With DFT-HSE06, we obtain for Hf3Al [Pm-3n] a Voigt–Reuss–Hill shear modulus of 59.12 GPa, an E$_{VRH}$ of 149.7 GPa, an elastic constant C$_{11}$ of 202.5 GPa, an elastic constant C$_{12}$ of 58.92 GPa, an elastic constant C$_{44}$ of 51.90 GPa and a Poisson's ratio (Voigt–Reuss–Hill average) of 0.266.